Computed values

At the r2SCAN + transition-state theory level, vacant O site in amorphous In–Ga–Zn oxide (In:Ga:Zn = 2:1:1) (N = 171 atoms, sample 7) (remark: a learned potential made the glass; not checked against measurements; corrected for the glass's own relaxation) shows an activation energy for defect diffusion (charge +2, 100–400 °C) of 1.32 eV and a log10 of the diffusion pre-exponential factor D0 in cm²/s, charge state +2, 100 to 400 °C of -1.0.

At the DD-PBE0 + transition-state theory with r2SCAN prefactors level, interstitial H in amorphous InGaZnO4 of low density (5.24 g/cm³) (168-atom sample no. 5) (remark: a learned potential made the glass; the activation energy is too high, to judge by measurements) shows an activation energy for defect diffusion (charge +1, 100–400 °C) of 1.13 eV and a log10 of the diffusion pre-exponential factor D0 in cm²/s, charge state +1, 100 to 400 °C of -1.7.

According to r2SCAN + transition-state theory, interstitial H in amorphous In-Zn-O with an In/Zn atomic ratio of 2/1 (N = 168 atoms, sample 2) (remark: a learned potential made the glass; the activation energy is too high, to judge by measurements) has an activation energy for defect diffusion (charge +1, 100–400 °C) of 1.32 eV and a log10 of the diffusion pre-exponential factor D0 in cm²/s, charge state +1, 100 to 400 °C of -1.0.

At the r2SCAN + transition-state theory level, H_i in a-In-Ga-Zn-O (In:Ga:Zn = 1:2:1) (N = 171 atoms, sample 8) (remark: a learned potential made the glass; the activation energy is too high, to judge by measurements) shows an activation energy for defect diffusion (charge +1, 100–400 °C) of 1.60 eV and a log10 of the diffusion pre-exponential factor D0 in cm²/s, charge state +1, 100 to 400 °C of -0.9.